DFT results

Q: What does AM05 give for orthorhombic ZrNiSi (Pnma, orthorhombic)?
A: The density of states within about 0.4 eV of the Fermi level is 0.491 states/eV per atom.

Task: estimate the MEAM (force field) result for triclinic CoNiAl12 (P-1, triclinic).
Answer: transverse speed of sound in a polycrystal 3.285 km/s and elastic Debye temperature 440.7 K

Q: What does DFT (PBEsol) give for rhombohedral Sr2NiGe (R3m, rhombohedral)?
A: The density of states within about 0.2 eV of the Fermi level is 0.871 states/eV per atom, the mean Fermi velocity is 2.442 10⁵ m/s, the shear modulus (Hill average) is 10.83 GPa, the Young's modulus (Hill average) is 28.48 GPa, the elastic constant C11 is 68.53 GPa and the elastic constant C12 is 25.57 GPa.

Q: What does HLE17 give for Cr3Si-type trimolybdenum silicide?
A: The density of states within about 0.4 eV of the Fermi level is 0.517 states/eV per atom.